Computed values

Compound	Symmetry	Functional	Bulk over shear modulus	Longitudinal sound speed [km/s]	Transverse sound speed [km/s]	Mean sound speed [km/s]	Debye temperature [K]	Minimum lattice thermal conductivity [W/(m K)]
triclinic C₂₆H₂₂Bi₂Br₆S₄	#2	r2SCAN+rVV10	1.86	2.74	1.53	1.70	213	0.57